{"formula": "Ga3B3NAs5", "sg": "P2", "case": "V_As^{0} defect (site 1 of 3), 24-atom cell, from the pure elements", "xc": "LDA", "remark": "doubtful: it includes the strain energy of another functional's geometry", "E_form [eV]": 0.71}
{"formula": "Al3Ru8Ti5", "sg": "P2/m", "case": "V_Ru^{0} defect (next to 6 Ru and 8 Ti), 32-atom cell, from the pure elements", "xc": "PBEsol", "E_form [eV]": 2.95}
{"formula": "Cu4YP2", "sg": "P42/mnm", "case": "V_Y^{0} defect, 28-atom cell, from the pure elements", "xc": "PET-OMAD-S (machine-learned potential)", "E_form [eV]": 3.86}
{"formula": "PtHfGe", "sg": "Pnma", "case": "Ge_i^{0} defect, 24-atom cell, from the pure elements", "xc": "SCAN+rVV10", "remark": "doubtful: it includes the strain energy of another functional's geometry", "E_form [eV]": 4.97}
{"formula": "FeMn3Nb4", "sg": "Pmmm", "case": "V_Mn^{0} defect (site 1 of 2), 32-atom cell, from the pure elements", "xc": "MACE-MPA-0 (machine-learned potential)", "E_form [eV]": 1.73}
{"formula": "PdIrBaO6", "sg": "P312", "case": "Ba_i^{0} defect, 27-atom cell, from the pure elements", "xc": "AM05", "remark": "doubtful: it includes the strain energy of another functional's geometry", "E_form [eV]": -3.57}
{"formula": "Cu2CaGe", "sg": "P63/mmc", "case": "Cu_i^{0} defect, 32-atom cell, from the pure elements", "xc": "PBEsol", "E_form [eV]": 0.34}
{"formula": "Ni7PdGeSi7", "sg": "Pm", "case": "V_Si^{0} defect (site 3 of 7), 32-atom cell, from the pure elements", "xc": "PET-MAD-S 1.6 (machine-learned potential)", "E_form [eV]": 1.69}
{"formula": "Li2PtF6", "sg": "P42/mnm", "case": "neutral F vacancy (site 1 of 2), 36-atom cell, from the pure elements", "xc": "N12", "remark": "doubtful: it includes the strain energy of another functional's geometry", "E_form [eV]": 3.26}
{"formula": "OsRb2F2Cl4", "sg": "C2/m", "case": "V_Cl^{0} defect, 36-atom cell, from the pure elements", "xc": "HSE06", "remark": "doubtful: it includes the strain energy of another functional's geometry", "E_form [eV]": 2.84}
{"formula": "Zr3Li", "sg": "I4/mmm", "case": "Li_Zr^{0} defect (site 2 of 2), 32-atom cell, Zr-rich", "xc": "PBEsol", "E_form [eV]": 0.21}
{"formula": "Ag2NiCo5", "sg": "Cm", "case": "V_Co^{0} defect (site 2 of 5), 24-atom cell, from the pure elements", "xc": "r2SCAN", "remark": "doubtful: it includes the strain energy of another functional's geometry", "E_form [eV]": 0.99}